DFT results

formula; symmetry; case; theory; remark; result
CaPdBi; -; (100)-oriented slab, thickness: approx. 11 Å, indexing: ordered cell, substitution: Sb for outermost Bi; DFT-LDA; -; DOS near EF (about ±0.2 eV) 0.403 states/eV per atom
BaPtGa3; I4mm; (100) surface, 8.9 Å film; DFT (PBEsol); doubtful; DOS near EF (about ±0.2 eV) 0.526 states/eV per atom
HfGeS; P4/nmm; (100) surface, 9.0 Å film; HSE06 hybrid DFT; -; computed band gap 0.0 eV
GdMnSi; P4/nmm; -; PBEsol+SOC; -; computed band gap 0.0 eV
Cr2AgSe4; I41/amd; -; PBEsol+DMFT; -; "largest screened d-shell local moment in the paramagnetic phase 3.115 μB; largest instantaneous d-shell magnetic moment 3.359 μB"
BeCN₂; I4̄m2; -; r²SCAN+rVV10; -; computed smallest direct gap 4.515 eV
Y₂ScGaN₄; C2/m; neutral Y interstitial, 32-atom host supercell; HSE06 hybrid DFT; -; "computed largest energy gap near the Fermi level 1.476 eV; computed HOMO-LUMO energy gap ΔEHL 0.000 eV"
AuSnSb; R3; -; r2SCAN meta-GGA; -; "lattice parameter a 6.870 Å; c-axis lattice parameter 16.82 Å; ρ 9.511 g/cm³; average distance from each atom to its closest neighbor 2.760 Å; mean interatomic distance between antimony and its 4 nearest neighbouring atoms 2.816 Å"
Fe5Co3Pd2; P4/mmm; (101) surface, 10.8 Å film; HSE06 hybrid DFT; -; magnetization M 2.2 μB per atom
SiAsS; -; free-standing 2D crystal; HSE12s; -; "computed largest energy gap near the Fermi level 2.484 eV; computed HOMO-LUMO energy gap ΔEHL 2.484 eV"
ordered Ga₀.₇₅Al₀.₂₅As; R3m; Pb atom occupying an Al lattice site (site 2 of 2), on 1 of 6 sublattice sites; DFT (PBEsol); doubtful: it relaxed to a cell whose proportions differ from the given one's by over 8%; substitution energy E_sub 2.0 eV
Zr₆N₂O(001) slab; Pnnm; slab thickness = 9.7 Å; MACE-MPA-0 (machine-learned potential); -; surface energy γ 2.0 J/m2
In3Ga3S2Se4; P3m1; -; rVV10; -; "lattice parameter a 3.916 Å; c-axis lattice parameter 24.34 Å"
LaAlWO6; P312; -; DFT-LDA; doubtful: it includes the strain energy of another functional's geometry; formation enthalpy -3.2 eV per atom
Sc₂WRh₉; P4/mmm; Nb atom occupying a W lattice site, on 1 of 4 sublattice sites; HSE06 hybrid DFT; -; substitution energy E_sub -1.2 eV
Ni₂Se₃; R3̄c; -; PET-OMat-S (machine-learned potential); -; average volume per atom 17 Å³/atom
YPd7; Fm-3m; neutral Pd vacancy (next to 10 Pd and 2 Y), 32-atom cell, Pd-rich; r²SCAN+SOC; doubtful: it includes the strain energy of another functional's geometry; E_form 1.2 eV
ordered Cd₀.₂Zn₀.₈S(100) slab; Imm2; slab thickness = 7.7 Å; HISS; -; electron affinity χ 3.3 eV
RuIr₂Co; I4̄m2; Mn atom occupying an Ir lattice site (site 1 of 2), on 1 of 16 sublattice sites; r2SCAN meta-GGA; doubtful: it includes the strain energy of another functional's geometry; substitution energy E_sub -1.2 eV
chromium gallium carbide MAX phase; -; -; TM; -; DOS near EF (about ±0.4 eV) 0.893 states/eV per atom
K2H6SnO6; R-3; neutral H vacancy, 60-atom cell; r²SCAN+rVV10; -; computed HOMO-LUMO energy gap ΔEHL 1.924 eV
Zr₃IrRh₂Zn₃; P31m; -; BLYP; -; DOS near EF (about ±0.4 eV) 0.721 states/eV per atom
Cu₂Al; -; (001)-oriented slab, slab thickness of about 11 Å; HSE06 hybrid DFT; -; computed band gap 0.0 eV
chalcopyrite In₀.₅Ga₀.₅Sb(110) slab; -; slab thickness = 8.9 Å; MS-PBEl; -; electron affinity χ 3.8 eV